Computed values

| compound | symmetry | case | method | result |
|---|---|---|---|---|
| W26C27 | Amm2 | (031) surface | DFT-r2SCAN | specific surface energy 3.6 J/m² |
| CsNb3Sb3 | P-3m1 | - | r2SCAN+rVV10 | net spin moment 0.0 μB/atom |
| Ba4O(O2)3 | I4/mmm | - | DFT-r2SCAN | shear modulus 38 GPa; Young modulus 97 GPa |
| NiIr4 | I4/m | - | DFT-r2SCAN | V/N 14 A^3/atom |